Simulation summary

Compound; Case; Theory; Remark; Result
missing oxygen atom with 2 added hydrogen atoms near the Ge(001)/HfO2 interface; 0.4 Å into amorphous HfO2 from interface 1, the upper Ge(001) face against HfO2; HSE06; "one site in one model; includes a wider rearrangement of the stack; its rebonding leaves an atom further out short of a bond; not checked against measurements"; "E_B (positive = exothermic binding) from 2 atomic H, same charge -1 on both sides of the reaction 4.54 eV; E_B (positive = exothermic binding) from 2 atomic H, same charge -2 on both sides of the reaction 4.52 eV"
V_O + 2H defect close to the orthorhombic Hf0.5Zr0.5O2(100)/amorphous SiO2 interface; depth in a-SiO2 = 0.6 Å, relative to interface 1; r2SCAN; "one site in one model; not checked against measurements"; "E_B (positive = exothermic binding) from 2 atomic H, same charge +1 on both sides of the reaction 5.19 eV; E_B (positive = exothermic binding) from 2 atomic H, same charge 0 on both sides of the reaction 5.00 eV; binding energy (positive if bound) relative to 2 free H atoms (Fermi level at the CBM of orthorhombic Hf0.5Zr0.5O2) 5.00 eV"
an N vacancy with added 2 H near the interface of Si3N4 on Si(001); 0.3 Å into the amorphous Si3N4 from interface 1; r2SCAN; "one site in one model; the defect moves or rebonds away from this site; not checked against measurements"; "E_B (positive = exothermic binding) from 2 atomic H, same charge -1 on both sides of the reaction 7.00 eV; energy to remove 2 H atoms to the free-atom limit, Fermi level at the Si midgap 7.62 eV; E_b relative to 2 isolated H atoms (E_b > 0 if bound), E_F at the conduction band minimum of Si 7.00 eV"
a Si vacancy with added 2 H near the interface of HfO2/SiO2 on Si0.75Ge0.25(001) strained to Si; 3.1 Å into the Si0.75Ge0.25 from interface 1, the upper (001) face of Si0.75Ge0.25 against SiO2; r2SCAN; "one site in one model; a nearby site is lower; a lower state of another sort isn't counted; not checked against measurements"; E_B (positive = exothermic binding) from 2 atomic H, same charge -1 on both sides of the reaction 6.15 eV
V_O with 2 added H near the a-ZrO2/a-SiO2 interface; depth in a-ZrO2 = 0.3 Å, relative to interface 1; r2SCAN; "one site in one model; a lower structure may be missing; not checked against measurements"; "E_B (positive = exothermic binding) from 2 atomic H, same charge +2 on both sides of the reaction 4.99 eV; total energy gain from adding 2 free H atoms, with the Fermi level in the middle of the gap of amorphous ZrO2 4.99 eV"
V_Ga(H)_2 defect near the interface of an Al2SiO5 overlayer on GaN(0001); in the GaN, 3.5 Å away from interface 1 with Al2SiO5, gallium face (0001); HSE06; "one site in one model; the defect moves or rebonds away from this site; includes a wider rearrangement of the stack; an unsure charge correction; not checked against measurements"; "E_B (positive = exothermic binding) from 2 atomic H, same charge +4 on both sides of the reaction 7.40 eV; E_B (positive = exothermic binding) from 2 atomic H, same charge +3 on both sides of the reaction 7.40 eV; E_B (positive = exothermic binding) from 2 atomic H, same charge +2 on both sides of the reaction 7.27 eV; binding energy vs. 2 free H atoms (bound if > 0), Fermi energy at the valence-band maximum of GaN 7.58 eV"
V_N + 2H defect close to the interface of Si3N4 on the polar faces of Al0.25Ga0.75N; within Al0.25Ga0.75N at 1.4 Å from interface 1, formed by Si3N4 and the metal-polar (0001) surface of Al0.25Ga0.75N; HISS; "one site in one model; its depth differs with its charge; not checked against measurements"; "E_B (positive = exothermic binding) from 2 atomic H, same charge +1 on both sides of the reaction 4.27 eV; E_B (positive = exothermic binding) from 2 atomic H, same charge 0 on both sides of the reaction 3.81 eV"
S vacancy decorated with 2 H atoms in the interfacial region of amorphous SiO2 on monolayer MoS2; located in the single layer of MoS2, 1.5 Å off interface #1; HISS; "one site in one model; a nearby site is lower; a lower state of another sort isn't counted; includes a wider rearrangement of the stack; not checked against measurements"; "E_B (positive = exothermic binding) from 2 atomic H, same charge -2 on both sides of the reaction 4.35 eV; binding energy (positive if bound) relative to 2 free H atoms (Fermi level at the CBM of monolayer MoS2) 4.77 eV"
V_O with 2 added H near the a-Al2O3/a-SiO2 interface; depth in a-SiO2 = 1.7 Å, relative to interface 1; HISS; "one site in one model; not checked against measurements"; "E_B (positive = exothermic binding) from 2 atomic H, same charge +2 on both sides of the reaction 5.98 eV; E_B (positive = exothermic binding) from 2 atomic H, same charge +1 on both sides of the reaction 3.29 eV; E_B (positive = exothermic binding) from 2 atomic H, same charge 0 on both sides of the reaction 3.93 eV; total energy gain from adding 2 free H atoms, with the Fermi level in the middle of the gap of amorphous Al2O3 5.98 eV; total detachment energy of 2 H to free atoms, Fermi level at the conduction band edge of amorphous Al2O3 3.93 eV"
near-interface N vacancy complexed with 2 H atoms at Al2O3/Al0.25Ga0.75N(0001); in the Al0.25Ga0.75N, 1.5 Å away from interface 1 with Al2O3, gallium face (0001); HISS; "one site in one model; the defect moves or rebonds away from this site; includes a wider rearrangement of the stack; a lower state of another sort isn't counted; an unsure charge correction; its depth differs with its charge; not checked against measurements"; "E_B (positive = exothermic binding) from 2 atomic H, same charge +3 on both sides of the reaction 4.00 eV; energy to remove 2 H atoms to the free-atom limit, Fermi level at the Al0.25Ga0.75N midgap 4.00 eV"
Si vacancy with added 2 H near the interface of pseudomorphic Si0.75Ge0.25 on Si(001); distance from interface 1 into the Si0.75Ge0.25: 3.4 Å; r2SCAN; "one site in one model; not checked against measurements"; "E_B (positive = exothermic binding) from 2 atomic H, same charge -2 on both sides of the reaction 5.08 eV; energy to remove 2 H atoms to the free-atom limit, Fermi level at the Si0.75Ge0.25 midgap 5.80 eV; binding energy w.r.t. 2 gas-phase H atoms (positive when bound), Fermi level at the conduction band edge of Si0.75Ge0.25 5.32 eV"